Calculated properties

At the r²SCAN level, HfNiP (Pnma) shows a density of 10.84 g/cm³, a cohesive energy of 5.91 eV/atom and a states at Fermi level of 0.44 per eV per atom.
At the PBEsol+DMFT at 600 K with a fixed double counting, paramagnetic level, ZrFe4As2 (P42/mnm) (double counting: fixed, kelvin: 600) shows a paramagnet's gap by DMFT of 0.0 eV, a mass enhancement by DMFT of 2.0, an electronic heat capacity coefficient γ by DMFT, per formula unit of 54.2 mJ/(mol K²), a paramagnet's largest lasting local moment along one axis by DMFT of 0.8 μB and a largest instantaneous local moment along one axis by DMFT of 1.94 μB.
According to r²SCAN, CuAl2-type Mo<sub>2</sub>B has a shear modulus of 157.1 GPa and a Young's modulus of 402 GPa.
According to r2SCAN+rVV10, cesium vanadium telluride (CsVTe<sub>2</sub>) (P4<sub>2</sub>22) has a largest atomic moment of 2.04 μB, a magnetisation of 0.15 T, a size of the spin polarisation at Fermi level of 100 % and a lead of parallel spins over the best other order of 5 meV per magnetic atom.
According to GGA-PBE, half-Heusler ZrFeTe has a formation energy of -0.54 eV/atom.
At the HSE level, Rb2MoO4 (C2/m) shows a theoretical band gap of 6.00 eV.
According to GGA-PBE, Sm<sub>3</sub>Ir<sub>4</sub>Ga<sub>4</sub> intermetallic (Immm) has a shear modulus of 27 GPa and a Young's modulus of 75 GPa.
At the r²SCAN level, BaSrMn4P4 (P4/mmm) shows a net magnetic moment of 0.00 μB/atom.
At the r²SCAN level, NaNbS2 (P63/mmc) shows a net magnetic moment of 0.00 μB/atom.
At the an optimally tuned hybrid with spin-orbit coupling level, vacancy-ordered double perovskite PdRb<sub>2</sub>Cl<sub>6</sub> shows a theoretical band gap of 3.86 eV.
According to r2SCAN+rVV10, rubidium cobalt oxide (RbCoO<sub>2</sub>) (Cmcm) has a theoretical band gap of 1.13 eV.
According to HSE, Cs4SrBi2 (P42/mcm) has a theoretical band gap of 0.63 eV.